Calculated properties

compound, symmetry, case, theory, remark, ΔEf [eV]
Mo3ReS4Se4, Imm2, "neutral Mo vacancy (next to 3 S and 3 Se), 24-atom cell, from the pure elements", HSE06, doubtful: it includes the strain energy of another functional's geometry, 5.93
tetragonal ScFe4Al8 intermetallic, I4/mmm, "point defect Va_Al^0 (14-fold site), vs. pure elements, 26 atoms/cell", HSE06, doubtful: it includes the strain energy of another functional's geometry, 2.05
orthorhombic strontium zinc silicide (Sr4Zn3Si), Pmm2, "point defect Va_Zn^0 (site 2 of 3), vs. pure elements, 32 atoms/cell", PBEsol, -, 0.96
cubic TaRhNi4 intermetallic, F-43m, "point defect Rh_Ni^0, vs. pure elements, 24 atoms/cell", AM05, doubtful: it includes the strain energy of another functional's geometry, 0.48
Mg3Zn8Ga, Cm, "neutral Zn vacancy (site 2 of 6), 36-atom cell, from the pure elements", LDA, doubtful: it includes the strain energy of another functional's geometry, 1.01
trigonal sodium thorium arsenide (Na2ThAs2), P-3m1, "point defect Va_Na^0, vs. pure elements, 45 atoms/cell", PBEsol, -, 1.69
tetragonal Cr2Co intermetallic, I4/mmm, "point defect Va_Co^0, cobalt-rich, 27 atoms/cell", LDA, doubtful: it includes the strain energy of another functional's geometry, 2.91
orthorhombic lanthanum yttrium telluride (LaY3Te4), Cmmm, "point defect N_i^0, vs. pure elements, 48 atoms/cell", PET-OMAD-S (machine-learned potential), -, -1.82
Hf3Fe2In, P4/mmm, "neutral Hf-on-Fe antisite, 24-atom cell, from the pure elements", AM05, doubtful: it includes the strain energy of another functional's geometry, 2.64
GeSi13, Cm, "neutral Ge interstitial, 28-atom cell, Ge-rich", rev-vdW-DF2, doubtful: it includes the strain energy of another functional's geometry, 4.43
trigonal Sn3Pt2S8Se2, P3m1, "point defect Va_S^0 (site 4 of 8), vs. pure elements, 60 atoms/cell", HSE06+D3(BJ), doubtful: it includes the strain energy of another functional's geometry, 2.92
Ba2SrMgO, P4/mmm, "neutral Mg vacancy, 30-atom cell, from the pure elements", MACE-MPA-0 (machine-learned potential), -, 0.50
rhombohedral strontium calcium yttrium sulfide (SrCaY4S8), R3m, "point defect Va_S^0 (next to 1 Ca, 1 Sr and 2 Y), vs. pure elements, 28 atoms/cell", HSE06, doubtful: it includes the strain energy of another functional's geometry, 4.73
Li2HgHF6, C2/m, "neutral Li interstitial, 30-atom cell, from the pure elements", vdW-DF2, doubtful: it includes the strain energy of another functional's geometry, -5.20
tetragonal Mo6PtAl intermetallic, P-4m2, "point defect Va_Pt^0, vs. pure elements, 32 atoms/cell", r²SCAN+SOC, doubtful: it includes the strain energy of another functional's geometry, 3.55
YSc5S6, C2/m, "neutral N interstitial, 36-atom cell, from the pure elements", r²SCAN+rVV10, -, -0.04
Li2PdBr6, P-31m, "neutral Li interstitial, 27-atom cell, from the pure elements", rVV10, -, -2.60
Ga2AlNP2, Cm, "neutral P vacancy (site 3 of 4), 36-atom cell, from the pure elements", SG4, doubtful: it includes the strain energy of another functional's geometry, 0.93
orthorhombic Si2CGe, Cmm2, "point defect Va_Ge^0 (site 2 of 2), vs. pure elements, 32 atoms/cell", PET-OMat-S (machine-learned potential), -, 0.95
monoclinic titanium cobalt selenide (TiCo2Se3), P2_1/m, "point defect Va_Ti^0, vs. pure elements, 24 atoms/cell", r²SCAN+rVV10, -, 3.75
triclinic Pd8Si2P, P-1, "point defect Va_Si^0, vs. pure elements, 33 atoms/cell", PET-OMat-S (machine-learned potential), -, 2.52
trigonal Sr3Ga3Ge2TaO14, P321, "point defect Va_Ge^0, vs. pure elements, 46 atoms/cell", r2SCAN, -, 11.25
magnesium vanadium iodide (MgVI4), -, "point defect Va_I^0 (next to 2 Mg and 1 V) in a sheet, vs. pure elements, 36 atoms/cell", HSE06, -, 3.34
tetragonal potassium indium bromide (K3InBr4), I4/mmm, "point defect Va_In^0, vs. pure elements, 32 atoms/cell", r2SCAN, -, 0.70
monoclinic zirconium titanium tin selenide (Zr2TiSn2Se10), C2/m, "point defect Va_Se^0 (next to 2 Ti and 1 Zr), vs. pure elements, 30 atoms/cell", rVV10, -, 1.93
SnGe2C, P-6m2, "neutral C interstitial, 32-atom cell, from the pure elements", r2SCAN, -, 3.39
trigonal zirconium titanium niobium nitride (Zr2TiNb3N6), P3m1, "point defect Va_N^0 (site 1 of 6), vs. pure elements, 48 atoms/cell", vdW-DF3-opt1, doubtful: it includes the strain energy of another functional's geometry, 3.50
hexagonal MoVS2Se2, P-6m2, "neutral antisite vanadium on the Mo sublattice, vs. pure elements, 24 atoms/cell", r²SCAN+D3(BJ), -, 0.14
monoclinic HfSnGe2O8, C2/m, "point defect Va_O^0 (next to 2 Ge and 1 Sn), vs. pure elements, 36 atoms/cell", r²SCAN+rVV10, doubtful: it includes the strain energy of another functional's geometry, 4.52
orthorhombic Ga2Al2As3Sb, Cmm2, "point defect Va_As^0 (site 2 of 2), vs. pure elements, 32 atoms/cell", HSE06, doubtful: it includes the strain energy of another functional's geometry, 3.78
monoclinic potassium silver cadmium sulfide (KAgCdS2), P2/c, "point defect Va_K^0, vs. pure elements, 30 atoms/cell", r2SCAN, -, 3.79
Bi3AsSe2, C2/c, "neutral Se vacancy (site 2 of 2), 36-atom cell, from the pure elements", HSE06, doubtful: it includes the strain energy of another functional's geometry, -0.89